First-principles data

crystal  space group  functional  remark  direction-averaged hole mass m_h (harmonic mean) [m_0]
NaSr2O6At  Fm-3m  HSE06  doubtful  1.446